Computed values

According to r²SCAN, orthorhombic O6 Tl1 V1 W1 [Ima2] has a theoretical E<sub>gap</sub> of 2.72 eV.
According to HSE06, orthorhombic copper(II) fluoride [Pbca] has a theoretical E<sub>gap</sub> of 4.96 eV.